Compound & Space group & System & Functional & Remark & Result \\
\hline
Cu$_{7}$Au & P$\bar{6}$m2 & - & DFT-PBEsol & - & DOS near E$_{F}$ (about ±0.4 eV) 0.320 states/eV per atom; mixing energy relative to Cu and Au in the P63/mmc structure -6.711 meV/atom \\
Ru$_{3}$Rh & P$\bar{6}$m2 & - & DFT-PBEsol & - & DOS near E$_{F}$ (about ±0.4 eV) 0.923 states/eV per atom \\
Sr$_{6}$Zn$_{5}$Al & Cmmm & $\mathrm{Ba_{Sr}}$ (8-fold site), 8.33% Ba-doped & DFT-r2SCAN & - & DOS near E$_{F}$ (about ±0.4 eV) 0.672 states/eV per atom \\
MoNi$_{3}$ & P6$_{3}$/mmc & $\mathrm{Re_{Mo}}$, on 1 of 6 sublattice sites & DFT-r2SCAN & - & DOS near E$_{F}$ (about ±0.4 eV) 1.054 states/eV per atom \\
Zr$_{5}$Al$_{2}$Sb & Fmmm & $\mathrm{Sn_{Sb}}$, on 1 of 4 sublattice sites & DFT-r2SCAN & - & DOS near E$_{F}$ (about ±0.4 eV) 1.069 states/eV per atom \\
TiAl2 & Cmmm & Si substituting for Al (site 1 of 3), 1 in 24 & BLYP & - & DOS near E$_{F}$ (about ±0.4 eV) 0.469 states/eV per atom \\
CsRb2OsO4 & I-4m2 & Ir substituting for Os, 1 in 4 & DFT (LDA) & doubtful: the run may have ended in a false, metastable or unconverged electronic or spin state & DOS near E$_{F}$ (about ±0.4 eV) 0.651 states/eV per atom; spin polarization near the Fermi level 23.11 %; M$_{tot}$ per cell 2.58 μ_B; maximum local spin moment 0.465 μ_B \\
Pt$_{3}$NiSe$_{8}$ & R$\bar{3}$m & $\mathrm{P_{Se}}$ (next to 3 Pt), on 1 of 32 sublattice sites & DFT (LDA) & - & DOS near E$_{F}$ (about ±0.4 eV) 0.282 states/eV per atom \\
Fe2RhAu & P4/mmm & Ga substituting for Au, 1 in 8 & HSE12 & doubtful: the cells may be in different spin or electronic states, so their differences needn't come from the stated change & DOS near E$_{F}$ (about ±0.4 eV) 0.273 states/eV per atom; spin polarization near the Fermi level -42.78 %; M$_{tot}$ per cell 60.08 μ_B; maximum local spin moment 3.581 μ_B \\
Ca3Ag7Zn2 & C2/m & neutral Zn vacancy, 36-atom cell & optPBE-vdW & - & DOS near E$_{F}$ (about ±0.4 eV) 0.484 states/eV per atom \\
LaFe$_{3}$Ge$_{2}$ & P6$_{3}$/mmc & - & DFT-HSE06 & - & DOS near E$_{F}$ (about ±0.4 eV) 0.413 states/eV per atom; spin polarization near the Fermi level -20.66 %; maximum local spin moment 3.052 μ_B \\
VW & Pm$\bar{3}$m & $\mathrm{Ti_{V}}$, on 1 of 16 sublattice sites & MGGAC & - & DOS near E$_{F}$ (about ±0.4 eV) 0.936 states/eV per atom \\
CoNb$_{3}$S$_{6}$ & P6$_{3}$22 & $\mathrm{Sn_{Co}}$, on 1 of 4 sublattice sites & DFT-r2SCAN & - & DOS near E$_{F}$ (about ±0.4 eV) 0.366 states/eV per atom \\
AuCuSn$_{2}$ & P$\bar{1}$ & - & optPBE-vdW & - & DOS near E$_{F}$ (about ±0.4 eV) 0.368 states/eV per atom \\
Ba$_{4}$LaSn$_{3}$O$_{12}$ & Im$\bar{3}$m & $\mathrm{Ge_{Sn}}$, on 1 of 6 sublattice sites & AM05 & - & DOS near E$_{F}$ (about ±0.4 eV) 0.528 states/eV per atom \\
Sr$_{3}$YIr$_{8}$ & Cm & - & r2SCAN+SOC & - & DOS near E$_{F}$ (about ±0.4 eV) 0.843 states/eV per atom \\
antiperovskite Sc$_{3}$InN & - & $\mathrm{O_{N}}$, on 1 of 8 sublattice sites & DFT-r2SCAN & - & DOS near E$_{F}$ (about ±0.4 eV) 0.493 states/eV per atom \\
CmCd$_{3}$O$_{4}$ & Pm$\bar{3}$m & - & LDA+U+SOC & doubtful & DOS near E$_{F}$ (about ±0.4 eV) 0.127 states/eV per atom \\
Ta4W3 & R-3m & Hf substituting for Ta (next to 4 Ta and 4 W), 1 in 16 & TM & - & DOS near E$_{F}$ (about ±0.4 eV) 0.858 states/eV per atom \\
MgRh$_{4}$Zn$_{2}$Ge & P4/mmm & $\mathrm{Zn_{Rh}}^{×}$, 32-site supercell & DFT-r2SCAN & - & DOS near E$_{F}$ (about ±0.4 eV) 0.226 states/eV per atom \\
cubic perovskite BaNbO$_{3}$ & - & $\mathrm{Ge_{Nb}}$, 7.14% Ge-doped & DFT-HSE06 & - & DOS near E$_{F}$ (about ±0.4 eV) 0.202 states/eV per atom \\
ordered Ta$_{0.5}$Nb$_{0.5}$Ru$_{2}$Co & Pmm2 & $\mathrm{V_{Ru}}^{×}$ (site 3 of 4), 32-site supercell & DFT-PBEsol & - & DOS near E$_{F}$ (about ±0.4 eV) 1.123 states/eV per atom \\
La$_{2}$Zn$_{2}$Al$_{3}$ & P2$_{1}$/m & $\mathrm{V_{La}}^{×}$ (12-fold site), 28-site supercell & OFR2 & - & DOS near E$_{F}$ (about ±0.4 eV) 0.645 states/eV per atom \\
Rh3Ge2 & P-3m1 & - & DFT-r2SCAN & doubtful & DOS near E$_{F}$ (about ±0.4 eV) 0.301 states/eV per atom \\
ZrNi4Ag & F-43m & Au substituting for Ag, 1 in 4 & DFT-PBEsol & - & DOS near E$_{F}$ (about ±0.4 eV) 0.759 states/eV per atom \\
ordered In$_{0.5}$Ga$_{2.5}$N$_{2}$As & Cm & $\mathrm{N_{As}}^{×}$ (next to 3 Ga and 1 In), 36-site supercell & mBEEF & - & DOS near E$_{F}$ (about ±0.4 eV) 0.035 states/eV per atom \\
Pd5CdP & P4/mmm & neutral N interstitial, 28-atom cell & rev-vdW-DF2 & - & DOS near E$_{F}$ (about ±0.4 eV) 0.341 states/eV per atom \\
RhPdIn$_{2}$ & P4/mmm & - & DFT-HSE06 & - & DOS near E$_{F}$ (about ±0.4 eV) 0.336 states/eV per atom \\
La$_{2}$AsSe & I4$_{1}$/amd & - & r2SCAN+SOC & - & DOS near E$_{F}$ (about ±0.4 eV) 0.416 states/eV per atom \\
YSc2Pd4In & R-3m & - & DFT-r2SCAN & - & DOS near E$_{F}$ (about ±0.4 eV) 0.562 states/eV per atom \\
Zr$_{4}$As$_{3}$ & I$\bar{4}$3d & $\mathrm{Zr_{i}}^{×}$, 28-site supercell & HLE17 & - & DOS near E$_{F}$ (about ±0.4 eV) 0.637 states/eV per atom \\
ordered Hf$_{0.125}$Zr$_{0.875}$N & C2/m & - & MGGAC & - & DOS near E$_{F}$ (about ±0.4 eV) 0.326 states/eV per atom \\